First-principles data

Q: What does r2SCAN+rVV10 give for a single Se atom interacting with a perfect free-standing monolayer of 1H-MoS<sub>2</sub> (at the TS for diffusion through the layer) (remark: bonds of the sheet break open; the guest pulls one of the sheet's atoms from its place)?
A: The harmonic wavenumber of the guest with the sheet held still (highest mode) is 342 cm-1 and the harmonic wavenumber of the guest with the sheet held still (2nd highest mode) is 316 cm-1.